Simulation summary

| compound | space group | case | theory | near-Fermi-level density of states (DOS, window half-width ≈ 0.4 eV) [states/eV per atom] |
|---|---|---|---|---|
| AlTi₄C₂As | P6̄m2 | neutral antisite aluminum on the arsenic sublattice, periodic cell with 32 atoms | optB88-vdW | 0.463 |